amorphous Al₀.₉Zn₀.₁O₁.₄₅/4H-SiC; r2SCAN with hybrid band edges (remark: a learned potential made the glass); hole barrier height: 3.243 eV
amorphous ZrO₂–largely disordered Al₃Be interface, with 7 interfacial O atoms per nm²; r2SCAN with HSE06 band edges (remark: a learned potential made the glass; doubtful); hole injection barrier: 4.425 eV
amorphous SiO₂–Al₃Nb interface; r2SCAN with HSE06 band edges (remark: a learned potential made the glass; doubtful); hole injection barrier: 5.373 eV
amorphous ZrO₂–largely disordered Cr₃Zr interface; r2SCAN with HSE06 band edges (remark: a learned potential made the glass; doubtful); hole injection barrier: 4.219 eV